DFT results

Mn₂V₂O₇ (manganese pyrovanadate) (space group C2/m), neutral native manganese interstitial, 33-atom cell
functional: DFT (PBEsol)
net magnetic moment of the simulation cell (spin only): 37 μ_B
highest spin moment of any atom: 3.736 μ_B